First-principles data

cubic Y2O3 in Ia-3, Ca on Y's site, charge 0, spin 1/2, on the Y site with 6 O at a mean 2.28 Å, about C1 symmetry, nucleus: Ca with 6 O at 2.29 to 2.52 Å, part of the defect, 2.52 Å from the atom with the most spin by HSE06 (remark: a lower, rearranged state exists; the isotropic part lacks core polarization) → ⁴³Ca Fermi contact coupling 1.03 MHz, anisotropic ⁴³Ca hyperfine constant b (A∥ = a + 2b) -0.67 MHz
initially bare diamond(100), with symmetric dimers (2×1), then modified (added F: 2.0 per nm²), recoil ejection of F from the surface, kick along the outward normal to the F atom, which has 1 F-C bond to the surface and is outermost, 1.01 nm² cell at 0 K, one trajectory after a recoil of 5.804 eV by r2SCAN molecular dynamics → magnetisation integrated within the F's atomic spheres at t = 7.44 fs 0.00 μB, magnetisation integrated within the F's atomic spheres at t = 17.06 fs 0.00 μB, magnetisation integrated within the F's atomic spheres at t = 30.3 fs 0.46 μB, magnetisation integrated within the F's atomic spheres at t = 45.85 fs 0.54 μB
amorphous InZnO_x (In/Zn = 2/1), O atom (bonded to 2 In and 2 Zn; 2.40 Å from the defect) at interstitial H (charge -1; as a hydroxyl; nearest metals Zn at 2.5 Å, Zn at 2.7 Å, In at 2.7 Å, In at 3.0 Å and In at 3.0 Å) by HSE06 on r2SCAN geometries (remark: such values missed their lab check; a learned potential made the glass; the structure isn't a minimum in HSE06; it may ionize in a larger cell; metals trap two of the electrons, and in HSE06 such forms are almost never as stable as charge +1; includes a lasting rearrangement of the glass) → nuclear quadrupole coupling constant C_Q of ¹⁷O 2.94 MHz
amorphous In-Ga-Zn oxide (In:Ga:Zn = 2:1:3), O atom (of those within 4 Å) whose 1s level changes most at an O vacancy (charge +2) by LAK with a full core hole on r2SCAN geometries (remark: such values missed their lab check; a learned potential made the glass; some sites include a lasting rearrangement of the glass) → average defect-induced shift in the oxygen K-edge absorption onset over the 3 sites with 3 In and 1 Zn bonded neighbours, each referenced to the same atom without the defect -0.30 eV, shift of the O K-edge absorption onset relative to the same atom without the defect, mean over the 5 sites bonded to 1 In, 1 Ga and 2 Zn -0.27 eV, average defect-induced shift in the oxygen K-edge absorption onset over the 7 sites with 1 In and 3 Zn bonded neighbours, each referenced to the same atom without the defect -0.25 eV, O K-edge XAS center-of-mass shift vs. the same atom with no defect (avg. of 30 sites) -0.07 eV, O K-edge absorption centroid shift relative to the same atom without the defect, minimum over 30 sites -0.61 eV, maximum signed shift among 30 sites of the O K-edge NEXAFS centroid from that of the same atom in the defect-free cell 0.57 eV